Relaxed structures from a DFT study of N on O's site near the interface of amorphous SiO2 on amorphous InGaZnO4

They can include metastable forms and reference structures, such as a clean host or a free molecule. Learned potentials proposed many of the starting structures, and made any amorphous part.

A periodic cell (Ga40In40NO299Si70Zn40, charge +1), relaxed in HSE06:
490
Lattice="11 11 0 -11 11 0 0 0 26.3236" pbc="T T T"
O -4.131 4.542 0.012
O 4.75 10.303 0.021
Si -1.711 10.071 0.1
Si 9.309 10.058 0.094
O -6.299 10.306 0.087
O 7.619 9.948 0.179
O -3.405 9.958 0.187
O -1.268 11.539 0.431
O 9.762 11.527 0.41
O -4.308 12.881 0.411
O 6.713 12.885 0.412
O 1.534 7.481 0.516
Zn 8.86 13.134 0.526
Zn 0.42 5.789 0.596
Zn -2.18 13.143 0.577
O -6.373 14.741 0.567
O 4.639 14.748 0.554
Zn 0.412 16.784 0.582
O 1.53 18.469 0.559
O 2.13 2.499 0.746
Ga -4.757 11.146 0.73
Ga 6.271 11.141 0.714
O 2.147 13.497 0.71
O 2.125 10.443 0.804
In -5.618 5.788 0.913
In 5.364 5.785 0.904
O -8.936 10.438 0.872
O -1.483 6.046 0.992
O -1.495 17.04 0.989
O 6.612 7.446 1.109
O -4.372 7.45 1.12
O -1.026 9.034 1.17
O -1.019 20.031 1.187
In -2.402 7.589 1.874
Ga 0.906 8.706 1.908
In -2.422 18.585 1.863
Ga 0.876 19.697 1.945
Zn 2.982 3.861 1.993
Zn 2.991 14.861 1.956
O -1.916 3.228 2.106
O 1.041 4.71 2.202
In -9.134 12.011 2.229
In 1.893 11.996 2.18
O -1.957 14.207 2.175
O 1.037 15.727 2.193
O -4.975 10.777 2.498
O 6.04 10.779 2.48
O 4.304 5.39 2.677
Zn -6.4 9.379 2.725
Zn 4.599 9.377 2.704
O 4.306 16.4 2.675
O 2.701 8.452 2.827
Ga -0.308 3.571 2.871
O -8.306 8.448 2.856
Ga -0.319 14.592 2.854
O -0.035 7.471 3.095
O 0.733 10.245 3.111
O -0.084 18.471 3.126
O -5.029 13.81 3.199
O 5.986 13.845 3.181
O 3.499 10.923 3.337
O 0.447 13.001 3.321
Zn 7.843 13.482 3.316
O 0.667 21.171 3.261
O 0.398 1.951 3.358
O -7.525 10.933 3.361
Zn -3.161 13.465 3.445
O 3.127 13.517 3.41
O -7.924 13.515 3.471
O 8.085 8.523 3.638
Zn 3.634 6.982 3.743
O -2.846 8.543 3.654
Zn 3.664 17.974 3.746
Zn -3.595 10.292 3.848
Ga -5.466 15.485 3.791
Ga 5.545 15.509 3.8
O -3.989 5.609 3.9
Zn 0.79 5.886 3.897
Zn 7.4 10.307 3.878
O -4.004 16.591 3.921
Zn 0.778 16.897 3.894
In -5.987 12.184 4.04
In 5.021 12.201 3.983
Ga 2.228 9.835 4.143
Ga -8.754 9.816 4.164
O -2.451 11.828 4.23
O 8.512 11.896 4.186
O -5.877 8.214 4.282
O 5.107 8.21 4.257
O -0.65 4.497 4.497
O -0.652 15.511 4.489
In -0.37 11.591 4.633
In -0.429 0.567 4.722
Zn -4.167 7.39 4.84
Zn 6.803 7.369 4.829
In -1.058 8.145 4.779
In -1.122 19.203 4.775
O 2.409 6.106 4.941
O 2.399 17.142 4.953
Ga 2.534 13.197 5.135
Ga -8.495 13.152 5.197
O -4.824 10.885 5.283
O 6.145 10.922 5.283
In -2.596 15.918 5.349
In -2.589 4.938 5.35
O 1.734 11.547 5.378
O -9.346 11.512 5.465
O -6.246 15.534 5.459
O 4.756 15.601 5.46
O -3.708 14.154 5.593
O 7.254 14.206 5.616
O -8.377 9.021 5.736
O 2.601 8.993 5.696
O -0.459 9.822 5.717
O -2.427 6.941 5.819
Zn 5.053 9.31 5.945
O -6.809 12.791 5.916
O 4.245 12.907 5.866
O -2.41 17.918 5.857
Zn -5.905 9.316 6.002
N 9.886 9.909 6.019
O 0.176 6.987 6.108
O 0.179 18.1 6.097
O 1.849 14.557 6.209
O -0.922 1.888 6.317
O 1.86 3.532 6.291
Ga 3.148 4.954 6.29
In -3.075 12.234 6.349
In 7.922 12.312 6.303
O -0.901 12.82 6.301
Zn -0.131 14.6 6.291
Ga 3.145 15.945 6.307
Zn -0.133 3.664 6.351
Ga 1.882 7.504 6.513
O 8.512 10.181 6.54
Ga 1.935 18.47 6.452
Ga 5.644 14.534 6.739
Ga -5.326 14.546 6.758
O 6.278 7.956 6.904
O -4.766 7.952 6.991
In 1.978 10.47 7.228
O -1.578 4.767 7.284
In -8.881 10.499 7.315
O -1.54 15.724 7.251
O 3.001 6.367 7.444
Ga -0.983 6.601 7.525
O 4.24 10.161 7.514
O -2.83 10.51 7.472
O 3.022 17.375 7.453
Ga -0.974 17.524 7.462
Zn -0.964 9.811 7.594
O -6.723 10.152 7.603
Ga 4.481 11.983 7.556
O 6.13 12.792 7.597
O -4.863 12.861 7.603
O -4.436 4.891 7.72
Ga 7.723 8.793 7.652
Ga -6.468 11.984 7.679
O -4.384 15.929 7.68
Zn -0.372 20.315 7.774
Ga -3.465 8.843 7.92
O -6.997 14.88 7.894
O 3.973 14.865 7.888
O 2.741 12.247 8.136
O 1.513 19.594 8.113
O 1.602 8.605 8.173
O -8.217 12.27 8.246
Zn -0.622 1.567 8.31
O -1.776 8.107 8.258
Zn -0.638 12.635 8.337
O -1.735 19.021 8.313
Zn -5.313 6.634 8.404
Zn 5.764 6.65 8.372
O 0.315 10.961 8.44
O 8.462 13.121 8.417
O -2.511 13.219 8.45
Ga 2.383 3.027 8.457
O -10.601 10.941 8.518
Ga 2.398 13.986 8.495
Ga -3.027 3.984 8.583
Ga -3.017 15.022 8.601
O 0.543 3.217 8.744
O 0.4 17.104 8.735
O 0.38 6.125 8.778
O 0.571 14.218 8.756
O 7.019 9.536 9.212
In 2.323 6.979 9.39
Ga -4.162 12.5 9.411
Ga 6.748 12.478 9.439
In 2.281 17.974 9.396
O -6.673 7.671 9.511
O 4.43 7.676 9.46
O -4.123 9.119 9.635
In 4.781 9.652 9.601
Ga -0.21 4.651 9.673
O -5.934 11.723 9.694
O 5.001 11.72 9.697
Ga -0.186 15.652 9.669
In -6.197 9.628 9.793
Zn -6.169 15.079 9.805
Zn 4.837 15.104 9.809
O -2.053 4.86 9.918
O -4.367 14.328 9.923
O 6.628 14.3 9.916
O -2.017 15.89 9.902
Zn 0.948 9.655 9.991
Zn 0.997 20.78 10.184
O 3.144 14.002 10.261
O -7.88 14.055 10.253
O -4.707 6.152 10.417
O -4.61 17.261 10.416
O 3.561 5.592 10.546
O 3.505 16.559 10.554
O 2.877 10.116 10.72
In 8.346 9.774 10.805
O -8.102 10.164 10.798
O -3.306 11.734 10.842
In -2.616 9.702 10.925
O -0.664 10.364 10.86
O 10.301 10.422 10.869
O 7.658 11.78 10.877
In 3.188 12.104 11.035
In -7.802 12.17 11.028
O 1.415 7.987 11.076
O 1.411 19.022 11.085
Ga -3.058 5.857 11.188
Ga -3.006 16.841 11.205
O 0.561 4.982 11.322
Ga -6.218 6.738 11.321
Ga 4.843 6.757 11.311
O 0.568 15.981 11.32
O -1.204 2.552 11.444
O -1.193 13.522 11.443
Zn 2.408 4.34 11.524
Zn 2.399 15.275 11.528
O -2.001 7.279 11.656
O -1.947 18.26 11.652
In -3.223 13.653 11.828
In 7.764 13.711 11.814
Ga -0.4 0.953 11.894
Ga -0.379 11.909 11.864
O 1.316 1.592 12.008
O 4.782 8.498 12.047
O 1.322 12.591 12.006
O -6.222 8.501 12.064
In 0.155 6.918 12.342
O -5.246 13.501 12.345
O 5.744 13.515 12.358
In 0.158 17.915 12.351
Zn -0.393 3.864 12.638
O -3.401 4.675 12.563
Zn -0.394 14.849 12.633
O -3.371 15.639 12.551
In 2.73 8.917 12.715
O 7.566 9.484 12.686
In -8.262 8.917 12.786
O -3.399 9.49 12.829
O 4.61 5.725 13.059
O 3.651 12.129 13.094
O -7.352 12.163 13.092
O 4.581 16.724 13.071
O 2.232 6.868 13.373
O -1.04 11.047 13.419
O 9.947 11.053 13.432
O 2.213 17.868 13.387
O 2.501 4.189 13.45
Zn -2.47 7.888 13.532
Ga -5.21 9.207 13.541
Ga 5.779 9.214 13.512
O 2.482 15.177 13.459
Zn -2.468 18.94 13.468
Si 5.162 12.55 13.553
Si -5.834 12.559 13.552
O -0.733 5.515 13.655
O -0.58 8.386 13.687
O 1.394 10.117 13.745
O -5.038 11.143 13.676
O 5.979 11.141 13.668
Zn 7.941 11.213 13.656
O -0.724 16.504 13.658
O -0.584 19.397 13.688
O -9.617 10.13 13.762
Zn -3.056 11.2 13.785
Si 3.165 5.64 13.891
In 5.981 15.242 13.898
In -4.989 15.252 13.892
Si 3.138 16.627 13.902
In 1.949 2.09 14.013
O -2.735 13.101 14.004
In 1.946 13.064 14.014
O 8.261 13.112 13.981
O -0.11 2.682 14.146
Si -0.137 9.872 14.146
O -0.105 13.686 14.153
Si -0.149 20.878 14.161
O -4.314 7.775 14.413
O 6.748 7.843 14.41
O -6.883 9.228 14.527
O 4.119 9.229 14.506
O -5.812 13.571 14.781
O 5.163 13.554 14.787
Si -1.509 2.545 14.969
Si -1.498 13.55 14.979
Si -1.214 5.457 15.198
Si -1.21 16.459 15.2
O -2.318 6.646 15.419
O -2.296 17.655 15.433
O -1.879 4.025 15.526
O -4.621 5.322 15.525
O 3.461 5.649 15.477
O -1.884 15.029 15.528
O -4.618 16.377 15.492
O 3.438 16.644 15.487
Si -3.964 6.743 15.632
Si -3.935 17.784 15.623
O -0.619 10.019 15.703
O -0.63 21.017 15.714
O -8.866 13.017 15.982
O 2.129 13.012 15.982
O 0.062 5.691 16.139
Si -6.912 9.703 16.096
Si 4.088 9.702 16.075
O 0.07 16.673 16.141
O -1.268 1.537 16.201
O -1.251 12.542 16.211
O -5.59 10.605 16.295
O 5.401 10.615 16.286
O -8.225 10.525 16.512
O 2.771 10.52 16.497
O -3.082 10.78 16.482
O 7.909 10.771 16.517
Si -1.472 11.005 16.655
Si 9.513 11.004 16.662
Si 3.628 5.132 17.009
O 6.692 7.438 17.046
Si 3.611 16.125 17.02
O -4.317 7.41 17.054
O -6.747 8.464 17.099
O 4.253 8.466 17.085
Si 2.493 11.996 17.145
O 4.405 14.744 17.073
O -6.577 14.75 17.069
Si -8.505 12.007 17.151
Si -4.465 11.195 17.267
Si 6.52 11.199 17.269
O -4.665 12.792 17.42
O 6.325 12.797 17.421
O 2.128 4.98 17.62
Si 0.606 5.518 17.636
O 2.116 15.972 17.642
Si 0.595 16.512 17.645
Si -5.71 7.504 17.877
Si 5.296 7.516 17.867
Si -6.018 13.537 17.948
O 4.498 6.125 17.951
O -7.189 12.427 18.012
O 3.803 12.418 18.015
Si 4.97 13.534 17.952
O 4.482 17.119 17.959
O -1.049 10.754 18.181
O 9.961 10.757 18.182
O -9.701 11.928 18.231
O 1.293 11.911 18.221
O 0.567 6.998 18.296
O 0.554 17.998 18.292
O -0.372 4.539 18.48
O -0.389 15.539 18.493
O -4.517 10.537 18.744
O 6.447 10.552 18.75
Si -0.055 0.708 19.05
Si -0.055 11.699 19.049
O -0.902 2.067 19.27
O -5.246 8.081 19.325
O 5.748 8.088 19.321
O -0.894 13.061 19.279
O -5.641 14.1 19.425
O 5.342 14.101 19.429
O 2.591 8.106 19.622
O 2.587 19.116 19.602
Si -0.644 3.574 19.746
Si 1.148 7.38 19.738
Si 1.145 18.388 19.727
Si -0.652 14.571 19.757
Si -5.132 9.604 19.903
Si 5.862 9.607 19.911
O -6.662 9.959 20.316
O 3.118 4.007 20.44
O 4.338 9.949 20.355
O 0.159 8.392 20.515
O -10.718 11.038 20.47
O 0.288 11.024 20.465
O 3.112 15.003 20.476
O 0.161 19.403 20.506
O 1.339 6.025 20.584
O 1.345 17.036 20.574
O 0.656 3.513 20.689
O -1.884 4.105 20.666
O 0.644 14.528 20.706
Si -6.303 14.844 20.675
Si 4.695 14.847 20.685
O -1.899 15.087 20.677
O 5.255 5.352 20.885
Si -7.677 8.832 20.858
Si 3.322 8.818 20.884
O 5.25 16.359 20.882
Si 1.773 4.57 21.099
Si 1.764 15.585 21.111
Si 0.604 9.719 21.342
O -4.293 9.766 21.265
O 6.727 9.773 21.257
Si 0.608 20.728 21.336
O -6.961 7.666 21.741
O -8.821 9.588 21.711
O 2.171 9.572 21.731
O 4.036 7.647 21.762
O -6.051 13.997 22.026
O 4.97 14.003 22.033
Si -6.007 6.41 22.079
Si 5 6.396 22.088
Si -2.179 3.966 22.248
Si -2.194 14.951 22.26
O -4.547 6.964 22.444
O 6.46 6.955 22.441
O -3.476 14.022 22.527
O 7.549 14.023 22.515
O 1.92 4.701 22.695
O -0.19 9.818 22.724
O 1.891 15.741 22.707
O -0.175 20.808 22.726
O -2.12 8.037 22.844
Si -4.264 10.359 22.786
Si 6.755 10.357 22.781
O -2.106 19.023 22.84
O -4.942 11.823 22.875
O 6.087 11.826 22.88
O -0.841 3.44 22.984
O -2.474 5.41 22.975
Si -4.904 13.419 22.993
Si 6.123 13.423 22.992
O -0.866 14.411 23
O -2.475 16.398 22.989
O -2.685 10.599 23.101
O 8.334 10.586 23.11
Si -3.156 6.87 23.209
Si -3.151 17.865 23.211
O 4.359 5.555 23.348
O 4.341 16.58 23.338
Si -1.584 9.47 23.409
Si 9.433 9.453 23.411
O 6.085 9.364 23.84
Si 2.908 5.049 23.904
O -4.929 9.374 23.859
Si 2.899 16.066 23.906
O -5.234 13.873 24.518
O 5.8 13.884 24.516
Si -0.451 3.457 24.556
Si -0.456 14.439 24.568
O 2.343 6.335 24.729
O 0.704 2.368 24.839
O 2.941 3.689 24.806
O -3.425 6.898 24.82
O 0.716 13.359 24.82
O 2.953 14.691 24.78
O 2.342 17.334 24.765
O -3.422 17.901 24.821
O -1.336 9.412 24.995
O -1.311 20.383 24.997
O -8.222 9.083 25.131
O 2.816 9.079 25.073
O 2.968 11.919 25.104
O -0.133 4.938 25.175
O -8.071 11.909 25.159
O -0.137 15.928 25.17
O -1.895 3.184 25.283
O -1.888 14.171 25.32
Si 2.21 2.368 25.449
Si 2.228 13.363 25.415
In -2.314 5.264 25.644
In -4.82 8.43 25.625
In 6.171 8.432 25.613
In -2.322 16.255 25.637
Si 2.73 7.571 25.703
Si 2.724 18.567 25.744
Si -7.897 10.473 25.941
Si 3.148 10.476 25.876
Si -5.072 14.199 26.089
Si 5.948 14.204 26.089
O -6.717 7.279 26.206
O 4.282 7.271 26.181
O -4.147 15.538 26.32

A periodic cell (Ga40In40NO299Si70Zn40, net moment 1 μB), relaxed in HSE06:
490
Lattice="11 11 0 -11 11 0 0 0 26.3236" pbc="T T T"
O -6.236 10.325 0
Si -1.69 10.083 0.087
Si 9.312 10.08 0.083
O -3.38 9.971 0.174
O 7.622 9.97 0.165
O -1.247 11.556 0.397
O 9.754 11.554 0.39
O -4.287 12.899 0.406
O 6.715 12.903 0.406
O 1.554 7.496 0.517
O 1.553 18.499 0.528
Zn -2.155 2.155 0.572
Zn 0.434 5.809 0.588
Zn -2.161 13.156 0.583
O -6.354 14.763 0.555
O 4.646 14.767 0.558
Zn 0.432 16.811 0.589
O 2.166 2.507 0.72
Ga -4.729 11.16 0.717
Ga 6.272 11.161 0.704
O 2.169 13.508 0.718
O -8.854 10.463 0.817
O 2.135 10.457 0.802
In -5.608 5.805 0.92
In 5.394 5.803 0.915
O -1.472 6.056 0.989
O -1.473 17.058 0.994
O -4.349 7.459 1.111
O 6.651 7.457 1.109
O -1.005 9.052 1.161
O -1.004 20.053 1.162
In -2.38 7.608 1.873
Ga 0.928 8.723 1.914
In -2.382 18.612 1.877
Ga 0.921 19.722 1.926
Zn 2.994 3.875 1.976
Zn 2.992 14.88 1.978
O -1.948 3.228 2.162
O 1.045 4.735 2.188
In -9.1 12.013 2.201
In 1.897 12.009 2.187
O -1.953 14.221 2.176
O 1.043 15.737 2.189
O -4.961 10.777 2.476
O 6.043 10.788 2.462
O 4.311 5.402 2.668
Zn -6.395 9.388 2.743
Zn 4.619 9.394 2.743
O 4.316 16.412 2.678
O 2.706 8.467 2.842
Ga -0.314 3.609 2.861
O -8.29 8.469 2.852
Ga -0.317 14.61 2.861
O -0.034 7.488 3.086
O 0.739 10.258 3.116
O -0.04 18.493 3.099
O 0.739 21.258 3.126
O -5.016 13.83 3.189
O 5.989 13.845 3.197
O 0.425 2.001 3.306
O 3.494 10.942 3.328
O 0.438 13.008 3.306
O -7.497 10.94 3.358
O -7.888 13.534 3.441
O 3.12 13.538 3.437
Zn 7.849 13.488 3.43
Zn -3.149 13.5 3.469
O -2.837 8.557 3.65
O 8.159 8.572 3.647
Zn 3.648 6.988 3.741
Zn -3.593 10.306 3.849
Ga -5.458 15.502 3.792
Ga 5.546 15.515 3.806
Zn 3.653 17.994 3.761
O -3.99 5.616 3.924
Zn 0.8 5.908 3.895
Zn 7.391 10.317 3.867
O -3.991 16.599 3.906
Zn 0.789 16.908 3.901
In -5.97 12.198 4.019
In 5.014 12.207 4.001
Ga -8.773 9.858 4.168
Ga 2.232 9.857 4.157
O -2.45 11.843 4.237
O 8.539 11.862 4.248
O -5.868 8.213 4.278
O 5.128 8.195 4.253
O -0.647 4.532 4.491
O -0.655 15.526 4.493
In -0.366 11.62 4.645
In -0.374 0.624 4.662
Zn 6.827 7.392 4.826
In -1.048 8.171 4.774
In -1.064 19.172 4.787
O 2.411 6.138 4.941
Zn -4.161 7.404 4.852
O 2.401 17.141 4.943
O 6.091 10.863 5.231
Ga -8.448 13.202 5.177
Ga 2.546 13.209 5.168
O -4.838 10.887 5.267
In -2.587 4.956 5.37
O -9.272 11.561 5.4
O 1.736 11.56 5.389
In -2.601 15.953 5.375
O -6.242 15.575 5.457
O 4.751 15.596 5.466
O -3.704 14.167 5.587
O 7.28 14.198 5.611
O -8.388 9.017 5.718
O 2.631 9.017 5.708
O -0.447 9.843 5.717
O -0.467 20.845 5.737
O -2.412 6.967 5.822
O -2.442 17.967 5.809
O -6.749 12.88 5.904
O 4.247 12.896 5.896
Zn -5.94 9.316 5.986
Zn 5.043 9.298 5.976
O 0.188 7.022 6.107
O 0.172 18.015 6.113
O 1.853 14.566 6.247
O -0.872 1.898 6.302
O 1.87 3.567 6.255
Zn -0.118 3.687 6.331
Ga 3.15 4.981 6.288
O -0.893 12.86 6.302
Zn -0.139 14.655 6.318
Ga 3.134 15.983 6.294
In -3.071 12.257 6.355
In 7.951 12.331 6.372
Ga 1.894 7.53 6.519
Ga 1.877 18.53 6.523
Ga -5.358 14.519 6.74
Ga 5.631 14.547 6.755
O 6.189 7.908 6.964
O -4.766 7.96 6.972
O -1.555 4.802 7.284
In -9.003 10.486 7.26
In 1.992 10.488 7.25
N 8.195 10.484 7.344
O -1.554 15.787 7.277
O -2.822 10.52 7.449
O 2.99 17.391 7.45
O 3.002 6.383 7.451
Ga -0.984 6.634 7.512
Ga -0.968 17.605 7.535
Zn -0.958 9.829 7.594
O -6.758 10.153 7.569
O 4.243 10.156 7.567
Ga -6.5 11.974 7.649
Ga 4.493 11.978 7.615
O -4.873 12.836 7.603
O 6.105 12.863 7.624
Zn -0.959 20.829 7.642
O -4.425 4.924 7.702
O -4.415 15.899 7.68
Ga 7.517 8.788 7.867
Ga -3.47 8.86 7.897
O -7.007 14.893 7.904
O 3.972 14.904 7.903
O 1.59 8.623 8.181
O -8.258 12.268 8.171
O 2.738 12.266 8.157
O 1.572 19.621 8.19
Zn -0.632 1.665 8.331
O -1.781 8.132 8.261
Zn -0.641 12.654 8.334
O -1.789 19.076 8.279
Zn -5.297 6.64 8.403
Zn 5.661 6.601 8.382
O 0.314 10.98 8.45
O -2.518 13.228 8.441
Ga 2.395 3.024 8.464
O -10.67 10.99 8.466
O 8.48 13.241 8.451
Ga 2.387 14.017 8.468
Ga -3.04 4.042 8.609
Ga -3.035 15.028 8.599
O 0.563 3.264 8.743
O 0.366 6.165 8.786
O 0.556 14.243 8.751
O 0.386 17.135 8.794
In 2.292 6.973 9.405
Ga -4.194 12.488 9.399
Ga 6.75 12.519 9.428
In 2.297 17.972 9.406
O -6.646 7.644 9.508
O 4.352 7.644 9.511
O -4.15 9.133 9.602
O 6.854 9.164 9.568
Ga -0.215 4.684 9.664
In -6.247 9.624 9.718
In 4.745 9.627 9.695
O -5.975 11.717 9.676
O 5.003 11.721 9.691
Ga -0.212 15.662 9.677
Zn -6.172 15.081 9.83
Zn 4.814 15.105 9.825
O -2.048 4.892 9.932
O -4.376 14.305 9.931
O 6.611 14.33 9.944
O -2.046 15.884 9.924
Zn 0.924 9.648 9.993
Zn 0.927 20.646 10.002
O -7.881 14.015 10.257
O 3.114 14.016 10.257
O -4.692 6.154 10.444
O -4.698 17.14 10.431
O 3.5 5.558 10.568
O 3.501 16.561 10.577
O 2.855 10.122 10.748
O -8.139 10.123 10.752
O -3.335 11.726 10.83
O 7.658 11.736 10.816
In -2.653 9.698 10.904
In 8.338 9.706 10.892
O -0.694 10.349 10.859
O 10.3 10.347 10.857
In -7.839 12.12 11.012
In 3.162 12.119 11.015
O 1.39 7.993 11.097
O 1.393 18.992 11.102
Ga -3.058 5.838 11.226
Ga -3.061 16.832 11.213
O 0.54 4.968 11.327
Ga -6.21 6.736 11.328
Ga 4.787 6.735 11.317
O 0.539 15.962 11.338
O -1.218 2.498 11.45
O -1.22 13.501 11.449
Zn 2.376 4.286 11.527
Zn 2.376 15.282 11.534
O -2.006 7.266 11.682
O -2.008 18.256 11.677
In -3.249 13.65 11.812
In 7.758 13.655 11.821
Ga -0.403 0.888 11.862
Ga -0.403 11.89 11.863
O 1.295 1.575 12.001
O 1.296 12.578 12.004
O -6.246 8.485 12.071
O 4.755 8.481 12.07
In 0.138 6.902 12.355
O -5.263 13.493 12.356
O 5.744 13.488 12.359
In 0.137 17.898 12.355
Zn -0.417 3.831 12.625
O -3.387 4.628 12.579
Zn -0.427 14.831 12.634
O -3.388 15.626 12.57
In -8.295 8.905 12.739
In 2.705 8.908 12.73
O -3.423 9.483 12.814
O 7.574 9.484 12.8
O 4.58 5.705 13.073
O -7.373 12.134 13.077
O 3.629 12.133 13.079
O 4.582 16.707 13.08
O 2.205 6.853 13.387
O -1.057 11.033 13.427
O 9.942 11.032 13.426
O 2.205 17.851 13.392
O 2.472 4.167 13.459
Zn -2.48 7.9 13.535
Ga -5.236 9.195 13.535
Ga 5.762 9.193 13.532
Si -5.862 12.54 13.549
O 2.477 15.165 13.465
Zn -2.484 18.899 13.523
Si 5.14 12.536 13.552
O -0.743 5.489 13.659
O -0.588 8.375 13.709
O -5.056 11.131 13.677
O 5.946 11.127 13.681
O -0.747 16.49 13.663
O -0.593 19.374 13.704
O -9.622 10.113 13.766
O 1.381 10.116 13.764
Zn -3.076 11.195 13.764
Zn 7.924 11.191 13.764
Si 3.134 5.618 13.897
In -5.02 15.227 13.89
In 5.978 15.225 13.895
Si 3.135 16.618 13.903
In 1.929 2.061 14.004
O -2.753 13.09 14.011
In 1.928 13.058 14.006
O 8.249 13.088 14.01
O -0.12 2.678 14.155
Si -0.151 9.864 14.158
O -0.122 13.678 14.16
Si -0.155 20.861 14.157
O -4.319 7.776 14.42
O 6.688 7.781 14.418
O -6.903 9.216 14.524
O 4.098 9.215 14.522
O -5.858 13.548 14.782
O 5.143 13.545 14.784
Si -1.512 2.537 14.98
Si -1.516 13.538 14.983
Si -1.226 5.443 15.198
Si -1.227 16.443 15.203
O -2.326 6.633 15.422
O -2.325 17.635 15.429
O -1.891 4.014 15.54
O -4.631 5.313 15.521
O 3.434 5.635 15.485
O -1.894 15.015 15.543
O -4.631 16.319 15.515
O 3.433 16.637 15.49
Si -3.972 6.733 15.629
Si -3.969 17.736 15.629
O -0.628 10.013 15.717
O -0.633 21.008 15.715
O -8.874 12.994 15.974
O 2.125 12.996 15.976
O 0.05 5.678 16.142
Si -6.925 9.686 16.088
Si 4.074 9.688 16.086
O 0.052 16.674 16.144
O -1.26 1.533 16.215
O -1.264 12.535 16.22
O -5.607 10.595 16.292
O 5.392 10.598 16.292
O -8.237 10.504 16.521
O 2.762 10.505 16.518
O -3.094 10.77 16.483
O 7.905 10.773 16.483
Si -1.486 10.999 16.661
Si 9.513 10.998 16.66
Si 3.607 5.119 17.014
Si 3.606 16.118 17.018
O -4.32 7.394 17.057
O 6.677 7.397 17.055
O -6.751 8.45 17.096
O 4.247 8.453 17.096
Si -8.515 11.989 17.145
Si 2.484 11.989 17.146
O -6.599 14.737 17.074
O 4.4 14.737 17.075
Si -4.479 11.188 17.257
Si 6.519 11.189 17.258
O -4.681 12.784 17.412
O 6.318 12.785 17.415
O 2.109 4.965 17.633
Si 0.591 5.511 17.638
O 2.11 15.964 17.638
Si 0.591 16.51 17.642
Si -5.714 7.494 17.876
Si 5.284 7.496 17.875
Si -6.033 13.524 17.946
Si 4.965 13.524 17.948
O 4.475 6.11 17.961
O -7.204 12.413 18.014
O 3.795 12.413 18.015
O 4.476 17.109 17.965
O -1.063 10.753 18.189
O 9.938 10.753 18.187
O -9.718 11.915 18.221
O 1.282 11.914 18.222
O 0.559 6.997 18.288
O 0.559 17.996 18.288
O -0.389 4.54 18.49
O -0.389 15.539 18.495
O -4.526 10.534 18.736
O 6.472 10.534 18.735
Si -0.065 0.701 19.048
Si -0.065 11.699 19.05
O -0.903 2.063 19.279
O -5.249 8.076 19.323
O 5.749 8.076 19.323
O -0.9 13.063 19.284
O -5.649 14.087 19.422
O 5.346 14.088 19.424
O 2.593 8.108 19.602
O 2.593 19.11 19.6
Si 1.152 7.381 19.724
Si 1.152 18.383 19.723
Si -0.648 3.572 19.756
Si -0.649 14.571 19.76
Si -5.129 9.6 19.898
Si 5.87 9.6 19.898
O -6.656 9.955 20.322
O 4.343 9.953 20.325
O 3.121 3.998 20.452
O 0.167 8.393 20.506
O -10.718 11.03 20.465
O 0.285 11.026 20.466
O 3.118 14.998 20.463
O 0.167 19.396 20.504
O 1.35 6.027 20.568
O 1.35 17.029 20.568
O 0.655 3.519 20.696
O -1.887 4.097 20.678
O 0.652 14.522 20.703
Si -6.298 14.839 20.674
Si 4.7 14.84 20.678
O -1.889 15.095 20.681
O 5.26 5.35 20.869
Si -7.67 8.824 20.858
Si 3.331 8.822 20.86
O 5.258 16.351 20.872
Si 1.776 4.576 21.099
Si 1.773 15.58 21.106
O -4.276 9.773 21.248
O 6.724 9.776 21.247
Si 0.614 9.72 21.334
Si 0.614 20.722 21.332
O -6.953 7.656 21.736
O 4.048 7.653 21.737
O -8.815 9.582 21.707
O 2.185 9.578 21.71
O -6.032 13.997 22.024
O 4.971 13.997 22.027
Si -5.992 6.403 22.07
Si 5.011 6.401 22.068
Si -2.178 3.964 22.262
Si -2.18 14.961 22.265
O -4.53 6.958 22.423
O 6.473 6.956 22.42
O -3.458 14.024 22.527
O 7.545 14.026 22.527
O 1.918 4.729 22.693
O -0.167 9.808 22.723
O 1.91 15.739 22.7
O -0.166 20.808 22.721
O -2.105 8.037 22.83
Si -4.238 10.361 22.771
Si 6.762 10.36 22.772
O -2.102 19.033 22.829
O -4.918 11.824 22.873
O 6.087 11.826 22.88
O -0.845 3.433 23
O -2.465 5.413 22.979
Si -4.886 13.421 22.994
Si 6.118 13.423 22.996
O -0.849 14.428 23.005
O -2.466 16.409 22.983
O -2.658 10.603 23.077
O 8.343 10.599 23.08
Si -3.147 6.876 23.204
Si -3.146 17.874 23.204
O 4.367 5.567 23.328
O 4.362 16.573 23.33
Si -1.567 9.468 23.399
Si 9.435 9.464 23.399
O -4.889 9.359 23.833
O 6.109 9.357 23.83
Si 2.919 5.068 23.896
Si 2.915 16.072 23.901
O -5.215 13.881 24.515
O 5.788 13.887 24.516
Si -0.439 3.464 24.57
Si -0.442 14.463 24.574
O 2.365 6.352 24.729
O 2.364 17.353 24.741
O 0.727 2.381 24.828
O 2.963 3.705 24.785
O -3.416 6.912 24.812
O 0.727 13.381 24.829
O 2.963 14.706 24.784
O -3.415 17.911 24.812
O -1.322 9.41 24.984
O -1.315 20.404 24.984
O -8.176 9.095 25.081
O 2.827 9.092 25.07
O -8.03 11.933 25.103
O 2.97 11.933 25.098
O -0.118 4.953 25.166
O -0.12 15.954 25.168
O -1.872 3.197 25.318
O -1.871 14.196 25.328
Si 2.239 2.378 25.426
Si 2.24 13.379 25.423
In -2.306 5.279 25.642
In 6.19 8.449 25.621
In -4.81 8.452 25.624
In -2.305 16.28 25.646
Si 2.752 7.586 25.707
Si 2.75 18.589 25.717
Si -7.842 10.494 25.881
Si 3.156 10.491 25.872
Si -5.052 14.216 26.085
Si 5.948 14.221 26.087
O -6.697 7.293 26.192
O 4.304 7.289 26.184
O -4.129 4.56 26.316
O 4.761 10.324 26.318
O -4.13 15.556 26.311
